amorphous WO3 with 4.1 OH per nm² (a model of tungsten's native oxide) versus amorphous SiO2 with 4.1 OH per nm², initial uptake of tricarbonyl(1,3-cyclohexadiene)ruthenium with no inhibitor, precursor at 10 Pa by transition-state theory on r²SCAN+rVV10 (no better than guessing on published processes) (remark: this method missed its lab check on sticking probabilities; first steps on ideal surfaces, not a film's selectivity; one patch of a glass that a learned potential made; the limits are for a further step that takes 1 s or no time; the slab has a lower form; this approach missed its lab check on selectivity; uptake on SiO2 may be too low; uptake on oxidised W may be too high) => lower limit of log10 of the uptake rate on oxidised W over that on SiO2 at 150 °C -5.7, lower limit of log10 of the uptake rate on oxidised W over that on SiO2 at 250 °C -7.2, lower limit of log10 of the uptake rate on oxidised W over that on SiO2 at 350 °C -7.2, upper estimate of the log10 relative uptake rate, surface-oxidized W versus SiO2, at 150 °C 6.0, upper estimate of the log10 relative uptake rate, surface-oxidized W versus SiO2, at 250 °C 7.1, upper estimate of the log10 relative uptake rate, surface-oxidized W versus SiO2, at 350 °C 5.7